DFT results

Crystal & Case & Theory & Remark & +1/-1 CTL relative to the Si0.75Ge0.25 VBM [eV] \\
\hline
H_i near the SiO2/Si0.75Ge0.25(110) interface, Si0.75Ge0.25 strained to Si & 0.6 Å from interface 2 inside Si0.75Ge0.25, charge-dependent bonding: 2 Si at +1, 1 Si at -1 & HISS & one site in one model; the same calculation in HSE06 missed its lab check & 0.69 \\